bare amorphous HfO2, reaction [C6H6N]* + MoO2Cl2 → Cl* + [C6H6N]MoO2Cl at a full inhibitor layer of aniline (bound by aniline → C6H6N* + H*; 1.7 per nm²), 1.19 nm² cell, gas at 10 Pa by transition-state theory on r2SCAN+rVV10 (remark: not checked against measurements; one patch of a glass that a learned potential made; with estimated vibrations) -> Ea for desorption of the gaseous product (Arrhenius, 400 °C) 0.70 eV, log10 of the product desorption prefactor in s⁻¹ (400 °C) 18.0, common logarithm of k_des in s⁻¹ for the volatile product at 400 °C 12.8